First-principles data

compound & system & theory & remark & adsorption energy before reaction (negative if bound) [eV] & reaction energy (from the separated reactants to the separated products) [eV] & reaction energy (from the separated reactants to the separated products, at the best site found) [eV] & reaction energy (from the separated reactants to the adsorbed products, before desorption) [eV] & desorption energy of the gaseous product [eV] \\
\hline
H-passivated Si(100)-(2×1), each dimer atom bonded to one H & reaction Si-H* + Ru(EtCp)(dmpd) → Si-Ru(EtCp)* + Hdmpd (ligand exchange on a hydrogen-ended surface; dmpd = 2,4-dimethylpentadienyl), 1.18 nm² cell & r²SCAN+rVV10 & not checked against measurements & -0.58 & 0.93 & 0.86 & -0.61 & 1.54 \\